{"compound": "ordered CuIn0.5Al0.5SeS", "space_group": "No. 5", "system": "calculated at 300 K", "method": "r2SCAN", "force from third-order IFCs as % of that from second-order IFCs at classical thermal displacements": 22, "four-phonon share of heat-carrying phonon scattering in per cent": 14, "percentage of lattice thermal conductivity from wave-like tunnelling": 2}